First-principles data

tetragonal indium bismuthide (InBi) (P4/nmm) (compare: structure) was studied in PBEsol against the same structure, where its relative energy ΔE_PBEsol referenced to the lower-energy structure reported for the trial equals -63 meV/atom. monoclinic magnesium metaphosphate (MgP2O6) (C2) (compare: structure) was studied in PBEsol against the same structure, where its relative energy ΔE_PBEsol referenced to the lower-energy structure reported for the trial equals 42 meV/atom.